Relaxed structures from a DFT study of Ge on In's site at the P core of the 90° Shockley partial in InP (F-43m)

They can include metastable forms and reference structures, such as a clean host or a free molecule. Learned potentials proposed many of the starting structures, and made any amorphous part.

The defect in the dipole's cell (GeIn287P288, net moment 1 μB), relaxed in r2SCAN:
576
Lattice="20.4103 -20.5032 0.021 22.9027 20.5032 -0.0398 0 0 16.707" pbc="T T T"
P 21.219 -17.522 0.018
In 23.616 -16.66 0.017
P 16.271 -14.114 0.022
P 23.51 -14.101 0.009
In 18.691 -13.25 0.017
P 11.419 -10.678 0.031
P 18.671 -10.686 0.01
In 13.843 -9.806 0.007
In 21.086 -9.828 0.004
P 21.136 -7.266 0.001
In 30.691 -6.454 0.008
In 8.953 -6.37 0.022
P 30.766 -3.9 -0.001
P 8.851 -3.815 0.021
In 3.962 -2.979 0.014
In 1.118 0.428 0.014
In 8.188 0.404 0.039
P 36.861 2.881 0.036
In 39.27 3.824 -0.003
In 17.377 3.901 -0.011
P 17.442 6.446 -0.003
P 24.599 6.421 -0.012
P 31.883 6.358 0.038
In 34.311 7.238 0.006
In 19.83 7.288 -0.013
In 27.021 7.264 -0.005
P 19.839 9.842 -0.004
P 27.053 9.826 -0.006
In 15.04 10.616 0.019
In 22.238 10.693 -0.011
In 29.474 10.683 0.011
P 29.44 13.246 -0.009
P 22.183 13.25 -0.014
In 17.36 14.054 0.036
In 24.589 14.105 -0.016
P 24.449 16.66 -0.029
In 19.594 17.52 0.029
P 3.539 -0.441 0.076
In 31.87 3.778 0.099
P 14.997 13.167 0.06
P 37.583 -3.863 0.159
In 33.147 -3.06 0.216
In 14.545 0.593 0.194
P 33.802 -0.653 0.744
In 12.056 0.594 1.464
P 12.753 -3.722 1.931
In 12.673 -6.301 2.034
P 36.073 -0.742 1.963
P 29.998 -0.491 1.996
P 22.948 -0.424 2.048
In 25.392 0.445 1.976
P 11.426 3.038 2.014
In 6.759 3.9 2.035
In 13.787 3.94 2.044
In 9.072 7.291 2.027
P 17.628 -17.51 2.11
In 20.037 -16.648 2.109
P 19.913 -14.095 2.102
P 27.089 -14.054 2.067
In 15.029 -13.277 2.112
In 22.32 -13.242 2.096
P 15.036 -10.695 2.101
P 22.285 -10.685 2.09
P 29.464 -10.666 2.07
In 31.875 -9.877 2.079
In 10.217 -9.769 2.122
In 17.462 -9.828 2.1
In 24.684 -9.822 2.086
P 17.518 -7.26 2.101
P 24.72 -7.266 2.081
P 31.879 -7.329 2.078
P 10.232 -7.181 2.109
In 19.944 -6.405 2.091
In 27.118 -6.423 2.076
P 27.225 -3.866 2.066
P 5.218 -3.816 2.115
P 20.102 -3.844 2.092
Ge 36.499 -3.068 2.122
In 22.527 -2.965 2.072
In 29.615 -3.03 2.07
In 7.645 -2.917 2.148
In 15.28 -2.93 2.058
P 15.906 -0.443 2.114
In 4.79 0.432 2.14
In 18.278 0.426 2.1
In 40.873 0.451 2.063
P 4.396 2.979 2.079
P 18.507 2.984 2.076
P 25.709 2.993 2.052
In 35.546 3.699 2.112
In 28.165 3.82 2.06
In 20.898 3.859 2.075
P 35.509 6.3 2.085
P 21.003 6.418 2.079
P 28.244 6.389 2.077
P 13.84 6.476 2.076
In 30.679 7.235 2.132
In 16.245 7.261 2.086
In 23.405 7.281 2.078
P 16.244 9.809 2.105
P 23.437 9.841 2.081
P 30.706 9.818 2.099
In 18.634 10.658 2.088
In 25.848 10.698 2.082
P 18.59 13.216 2.092
P 25.811 13.26 2.077
In 20.98 14.081 2.08
In 28.229 14.127 2.083
P 20.839 16.634 2.067
In 23.229 17.514 2.059
P 22.861 20.058 2.06
In 34.267 -6.51 2.195
P 33.031 2.865 2.232
P 34.321 -3.933 2.33
P 7.242 -0.377 2.258
In 32.336 0.384 2.545
P 12.32 -0.421 3.855
In 28.816 0.433 4.038
In 37.245 0.37 4.036
P 30.719 -4.056 4.107
P 37.628 -3.84 4.065
In 11.645 -2.886 4.091
P 26.434 -0.438 4.125
P 39.703 -0.426 4.145
P 14.924 2.972 4.116
P 7.876 3.105 4.146
In 10.267 3.938 4.112
In 24.504 3.859 4.145
P 10.258 6.482 4.117
In 19.63 17.543 4.116
P 21.23 -17.517 4.197
In 23.632 -16.659 4.193
P 16.28 -14.111 4.194
P 23.511 -14.104 4.183
In 18.699 -13.249 4.189
In 25.906 -13.248 4.172
P 11.421 -10.686 4.203
P 18.678 -10.688 4.183
P 25.861 -10.694 4.17
In 28.258 -9.865 4.161
In 13.835 -9.772 4.179
In 21.091 -9.831 4.178
P 21.141 -7.272 4.173
P 28.264 -7.321 4.161
P 13.861 -7.187 4.156
In 30.675 -6.581 4.169
In 16.311 -6.367 4.184
In 23.545 -6.401 4.167
In 9.031 -6.239 4.2
P 16.432 -3.803 4.189
P 23.689 -3.844 4.161
P 9.064 -3.633 4.206
In 3.936 -2.989 4.195
In 18.899 -2.965 4.173
In 26.094 -2.985 4.153
P 3.547 -0.446 4.185
P 19.361 -0.433 4.228
In 1.146 0.436 4.169
In 14.716 0.398 4.191
In 21.789 0.441 4.165
P 29.353 2.949 4.175
P 36.869 2.921 4.166
P 22.086 2.993 4.157
In 17.311 3.831 4.157
In 39.288 3.83 4.153
P 31.881 6.339 4.24
P 17.408 6.391 4.173
P 24.615 6.422 4.159
In 34.311 7.228 4.174
In 12.653 7.289 4.162
In 19.801 7.255 4.168
In 27.035 7.281 4.16
P 12.641 9.832 4.166
P 19.825 9.814 4.175
P 27.079 9.851 4.165
In 15.048 10.615 4.199
In 22.224 10.677 4.17
In 29.503 10.733 4.178
P 15.021 13.16 4.249
P 22.175 13.235 4.17
P 29.508 13.314 4.165
In 17.372 14.067 4.151
In 24.578 14.094 4.164
P 24.432 16.648 4.155
In 31.855 3.753 4.316
In 32.999 -3.075 4.431
In 8.363 0.586 4.386
P 32.28 -0.607 5.066
In 10.848 0.587 5.654
P 30.207 -0.632 5.915
P 27.232 -3.892 6.235
In 29.636 -3.129 6.188
In 22.527 -2.973 6.25
P 36.174 -0.474 6.169
In 25.343 0.466 6.234
In 40.899 0.451 6.227
P 11.432 3.038 6.175
P 18.484 2.979 6.249
P 25.687 3.009 6.245
In 20.888 3.846 6.242
In 13.822 3.857 6.219
In 28.127 3.862 6.234
P 13.836 6.416 6.232
In 9.067 7.276 6.218
In 23.403 7.269 6.247
P 18.575 13.239 6.243
In 28.216 14.105 6.248
P 20.8 16.652 6.22
In 23.203 17.52 6.234
P 22.904 20.074 6.236
P 17.612 -17.51 6.29
In 20.028 -16.653 6.286
P 19.909 -14.097 6.28
P 27.083 -14.066 6.275
In 15.074 -13.225 6.279
In 22.318 -13.246 6.273
P 15.054 -10.658 6.264
P 22.283 -10.687 6.268
P 29.45 -10.679 6.254
In 31.853 -9.877 6.28
In 10.219 -9.77 6.288
In 17.48 -9.815 6.269
In 24.682 -9.825 6.256
P 17.531 -7.255 6.258
P 24.716 -7.27 6.255
P 31.845 -7.335 6.286
P 10.231 -7.183 6.286
In 19.954 -6.403 6.26
In 27.119 -6.445 6.252
In 12.672 -6.302 6.268
P 5.196 -3.846 6.274
P 20.106 -3.847 6.251
P 12.741 -3.718 6.273
In 36.496 -3.012 6.25
In 7.611 -2.924 6.273
In 15.248 -2.913 6.3
P 6.995 -0.435 6.32
P 22.942 -0.433 6.255
In 4.629 0.424 6.31
In 18.119 0.432 6.302
P 4.383 2.982 6.268
In 35.658 3.827 6.281
In 6.757 3.886 6.262
P 20.998 6.409 6.254
P 28.231 6.42 6.259
P 35.563 6.392 6.262
In 16.229 7.248 6.261
In 30.666 7.263 6.301
P 16.24 9.801 6.285
P 23.431 9.83 6.257
P 30.701 9.838 6.272
In 18.623 10.675 6.251
In 25.844 10.683 6.254
P 25.8 13.243 6.251
In 20.969 14.097 6.251
In 34.232 -6.524 6.354
P 34.197 -3.98 6.449
P 15.659 -0.376 6.415
P 33.228 2.94 6.419
In 33.869 0.466 6.784
P 10.576 -0.438 8.03
In 29.123 0.437 8.15
P 26.638 -0.429 8.237
In 37.375 0.406 8.221
In 25.896 -13.201 8.348
P 25.874 -10.651 8.347
In 28.278 -9.821 8.34
P 28.305 -7.265 8.344
P 13.895 -7.232 8.333
In 23.551 -6.396 8.345
P 30.793 -3.867 8.337
P 37.687 -3.915 8.33
P 16.485 -3.843 8.345
P 23.709 -3.835 8.333
In 18.93 -2.985 8.347
In 26.12 -2.96 8.313
In 11.268 -2.907 8.265
P 19.36 -0.45 8.34
P 39.763 -0.448 8.32
In 21.76 0.448 8.323
P 7.933 2.979 8.328
P 22.068 2.998 8.338
P 29.393 2.978 8.294
P 15.002 3.107 8.331
In 10.293 3.891 8.276
In 17.377 3.903 8.341
In 24.486 3.87 8.332
In 39.298 3.857 8.348
P 10.254 6.439 8.298
P 17.441 6.448 8.349
P 24.597 6.426 8.344
In 12.655 7.245 8.319
In 19.827 7.299 8.34
P 12.647 9.788 8.33
P 19.83 9.856 8.346
In 22.232 10.699 8.343
P 29.438 13.248 8.346
P 22.174 13.257 8.343
In 17.385 14.04 8.346
In 24.582 14.106 8.34
P 24.437 16.661 8.326
In 19.637 17.502 8.335
P 21.223 -17.52 8.377
In 23.619 -16.656 8.374
P 16.283 -14.088 8.375
P 23.513 -14.097 8.363
In 18.704 -13.235 8.37
P 11.419 -10.674 8.382
P 18.678 -10.674 8.363
In 13.844 -9.802 8.359
In 21.093 -9.821 8.356
P 21.142 -7.26 8.352
In 8.951 -6.369 8.377
In 16.335 -6.396 8.352
In 30.704 -6.432 8.364
P 8.848 -3.814 8.377
In 3.954 -2.982 8.371
P 3.554 -0.442 8.441
In 1.141 0.432 8.396
In 8.187 0.403 8.394
P 36.886 2.937 8.367
In 31.871 3.783 8.449
P 31.885 6.361 8.388
In 34.312 7.244 8.352
In 27.019 7.269 8.35
P 27.051 9.831 8.351
In 15.038 10.626 8.373
In 29.472 10.685 8.363
P 15.005 13.176 8.423
In 14.545 0.593 8.547
In 33.193 -3.08 8.612
P 33.941 -0.614 9.228
In 12.056 0.593 9.817
P 35.992 -0.62 10.13
P 12.753 -3.722 10.285
P 30.029 -0.497 10.316
In 25.386 0.446 10.325
P 27.082 -14.062 10.421
In 22.32 -13.241 10.45
P 22.286 -10.684 10.443
P 29.446 -10.684 10.424
In 31.855 -9.907 10.431
In 24.684 -9.821 10.439
P 31.842 -7.369 10.432
P 24.72 -7.266 10.433
In 19.947 -6.403 10.443
In 27.119 -6.423 10.427
In 12.674 -6.3 10.389
P 27.228 -3.864 10.41
P 20.106 -3.843 10.444
In 22.533 -2.966 10.419
In 29.622 -3.038 10.417
In 15.281 -2.929 10.412
P 22.945 -0.424 10.4
In 40.854 0.452 10.431
P 4.393 2.974 10.436
P 11.426 3.037 10.366
P 18.506 2.986 10.43
P 25.708 2.994 10.404
In 35.544 3.716 10.447
In 28.164 3.823 10.41
In 6.756 3.894 10.39
In 13.787 3.939 10.397
In 20.895 3.868 10.43
P 35.509 6.313 10.433
P 20.997 6.429 10.434
P 28.244 6.392 10.429
P 13.84 6.474 10.428
In 9.064 7.276 10.38
In 16.244 7.263 10.438
In 23.401 7.287 10.434
P 23.429 9.848 10.437
In 18.628 10.676 10.444
In 25.843 10.702 10.438
P 25.803 13.263 10.435
In 20.963 14.092 10.437
In 28.224 14.127 10.438
P 20.823 16.646 10.431
In 23.215 17.512 10.42
P 22.846 20.059 10.423
P 17.627 -17.505 10.468
In 20.038 -16.647 10.466
P 19.914 -14.093 10.456
In 15.03 -13.267 10.464
P 15.037 -10.688 10.455
In 10.219 -9.77 10.477
In 17.465 -9.824 10.453
P 17.52 -7.257 10.454
P 10.233 -7.182 10.463
P 5.209 -3.817 10.474
In 36.515 -3.13 10.461
In 7.639 -2.919 10.504
P 15.906 -0.441 10.468
In 4.795 0.429 10.505
In 18.277 0.428 10.456
In 30.678 7.242 10.481
P 16.243 9.809 10.456
P 30.706 9.822 10.451
P 18.572 13.232 10.451
In 34.221 -6.548 10.557
P 7.245 -0.379 10.616
P 33.029 2.886 10.587
P 34.171 -4.012 10.727
In 32.332 0.417 10.943
P 12.321 -0.421 12.209
In 11.645 -2.886 12.445
P 39.561 -0.437 12.441
In 28.822 0.425 12.361
In 37.081 0.417 12.407
In 23.628 -16.663 12.548
P 16.274 -14.108 12.547
P 23.504 -14.109 12.539
In 25.899 -13.255 12.527
In 18.695 -13.249 12.542
P 18.676 -10.689 12.536
P 25.85 -10.702 12.525
In 28.247 -9.878 12.516
In 13.835 -9.772 12.535
In 21.09 -9.832 12.531
P 21.14 -7.273 12.526
P 28.243 -7.336 12.517
P 13.862 -7.187 12.51
In 30.654 -6.601 12.523
In 16.313 -6.366 12.538
In 23.544 -6.403 12.519
P 30.637 -4.079 12.489
P 16.435 -3.802 12.542
P 23.69 -3.846 12.51
In 18.903 -2.965 12.525
In 26.095 -2.987 12.5
P 3.537 -0.448 12.543
P 26.438 -0.439 12.465
In 1.133 0.431 12.53
In 14.717 0.399 12.545
In 21.79 0.441 12.519
P 29.353 2.944 12.521
P 14.924 2.973 12.471
P 22.086 2.994 12.508
P 36.846 2.962 12.522
P 7.876 3.101 12.499
In 17.311 3.832 12.511
In 39.284 3.836 12.505
In 10.267 3.934 12.465
In 24.504 3.858 12.497
P 17.408 6.393 12.526
P 24.615 6.422 12.511
P 10.256 6.476 12.47
In 34.314 7.224 12.533
In 12.652 7.282 12.516
In 19.797 7.267 12.525
In 27.036 7.28 12.514
P 12.639 9.821 12.517
P 19.815 9.83 12.536
P 27.079 9.85 12.518
In 22.216 10.685 12.527
In 29.503 10.732 12.531
P 22.161 13.244 12.529
P 29.508 13.313 12.518
In 17.379 14.062 12.548
In 24.567 14.097 12.522
P 24.413 16.651 12.522
In 19.621 17.529 12.511
P 21.227 -17.521 12.554
P 11.423 -10.689 12.558
In 9.031 -6.241 12.554
P 37.678 -3.885 12.603
P 9.064 -3.635 12.559
In 3.922 -2.992 12.555
P 19.362 -0.432 12.582
P 31.877 6.354 12.591
In 15.046 10.607 12.552
P 15.023 13.145 12.598
In 8.366 0.584 12.743
In 31.845 3.776 12.669
In 32.922 -3.128 12.792
P 32.232 -0.642 13.384
In 10.85 0.587 14.01
P 30.171 -0.645 14.257
In 40.806 0.433 14.534
P 11.434 3.037 14.53
P 17.594 -17.52 14.639
In 20.014 -16.664 14.638
P 19.899 -14.107 14.634
P 27.08 -14.07 14.629
In 22.308 -13.254 14.628
In 15.067 -13.233 14.637
P 15.052 -10.665 14.619
P 22.275 -10.694 14.623
P 29.445 -10.687 14.607
In 31.848 -9.889 14.63
In 10.22 -9.773 14.643
In 17.478 -9.819 14.623
In 24.674 -9.832 14.611
P 31.834 -7.35 14.636
P 17.53 -7.259 14.612
P 24.705 -7.277 14.611
P 10.232 -7.185 14.639
In 27.107 -6.453 14.609
In 19.953 -6.405 14.613
In 12.673 -6.303 14.622
P 27.196 -3.899 14.601
P 5.198 -3.847 14.626
P 20.107 -3.849 14.604
P 12.742 -3.718 14.626
In 29.593 -3.139 14.571
In 22.53 -2.975 14.602
In 7.612 -2.925 14.624
P 36.085 -0.476 14.551
P 22.95 -0.435 14.605
In 25.355 0.46 14.585
P 4.383 2.98 14.621
P 18.484 2.979 14.603
P 25.689 3.005 14.596
In 20.889 3.845 14.594
In 6.757 3.883 14.615
In 13.823 3.857 14.574
In 28.13 3.853 14.585
P 13.835 6.415 14.588
P 20.998 6.408 14.604
P 28.233 6.414 14.61
P 35.558 6.378 14.624
In 16.23 7.245 14.616
In 9.064 7.269 14.571
In 23.403 7.268 14.599
P 16.24 9.796 14.639
P 23.432 9.829 14.606
P 30.701 9.838 14.626
In 18.62 10.68 14.627
In 25.845 10.682 14.606
P 18.567 13.245 14.647
P 25.8 13.242 14.602
In 20.96 14.104 14.616
In 28.217 14.103 14.6
P 20.78 16.661 14.627
In 23.186 17.524 14.61
P 22.838 20.074 14.57
In 34.222 -6.542 14.691
In 36.45 -3.008 14.673
In 15.25 -2.914 14.653
P 6.995 -0.436 14.674
In 4.629 0.422 14.661
In 18.121 0.432 14.656
In 35.632 3.808 14.66
In 30.665 7.265 14.659
P 34.162 -4.007 14.799
P 15.66 -0.376 14.769
P 33.199 2.944 14.759
In 33.73 0.449 15.135
P 10.577 -0.439 16.385
In 29.135 0.431 16.51
In 11.271 -2.907 16.617
P 26.642 -0.432 16.594
P 29.393 2.973 16.65
In 10.294 3.892 16.63
In 25.893 -13.206 16.701
P 25.869 -10.657 16.701
In 28.272 -9.83 16.694
P 28.294 -7.278 16.7
P 13.895 -7.235 16.687
In 16.335 -6.398 16.706
In 23.545 -6.399 16.701
P 16.486 -3.844 16.698
P 23.697 -3.837 16.693
In 18.931 -2.986 16.7
In 26.105 -2.96 16.682
P 19.365 -0.452 16.693
P 39.731 -0.442 16.672
In 37.303 0.324 16.655
In 21.767 0.444 16.674
P 7.934 2.98 16.681
P 22.071 2.994 16.688
P 15.003 3.107 16.686
In 24.489 3.865 16.684
P 10.254 6.441 16.653
In 12.654 7.247 16.675
P 12.646 9.79 16.683
